Compound  Symmetry  Functional  Magnetic moment per atom [μB/atom]
Na2ScFeO4  P2/m, #10  DFT-r2SCAN  0.62